Simulation summary

| formula | symmetry | case | theory | magnetization M [μB per atom] |
|---|---|---|---|---|
| TiAl2GaO6 | R3 | - | LDA (VWN) | 0.10 |
| MnS2 | Pa-3 | - | DFT-LDA | 0.33 |
| B2 AlFe | - | - | DFT (PBEsol) | 0.34 |
| AgCrSeTe | R3m | (11-20)-oriented surface, slab thickness = 7.5 Å | DFT (PBEsol) | 0.75 |
| B2 CoFe | Pm-3m | (110)-oriented surface, slab thickness = 8.0 Å | DFT (PBE) | 2.27 |
| FeCo2 | P-3m1 | (0001) surface, 12.3 Å film | DFT-LDA | 1.86 |
| bcc iron | Im-3m | (001)-oriented surface, slab thickness = 5.7 Å | r2SCAN meta-GGA | 2.92 |
| NiWO4 | P2/c | (001) surface, 9.9 Å film | DFT (PBE) | 0.33 |
| rutile vanadium dioxide | - | (001)-oriented surface, slab thickness = 7.0 Å | DFT (PBE) | 0.20 |
| Fe2Ni3 | Immm | (001) surface, 19.0 Å film | DFT-LDA | 1.47 |
| FeCoNi2 | Pmm2 | (110)-oriented surface, slab thickness = 4.1 Å | r2SCAN meta-GGA | 1.61 |
| Ni3Fe | I4/mmm | (100) surface, 5.2 Å film | DFT (PBEsol) | 1.24 |
| MgNi2O3 | P-3m1 | (10-10) surface, 7.7 Å film | PW91 | 0.45 |
| NiPt | R-3m | (11-20) surface, 9.3 Å film | DFT-LDA | 0.49 |
| TiRuO4 | Cmmm | - | r2SCAN meta-GGA | 0.33 |
| MnCoPtNi | - | thin (110)-oriented layer, roughly 8 angstroms thick, using the ordered phase's crystallographic axes, outermost manganese atoms replaced by tungsten | AM05 | 0.75 |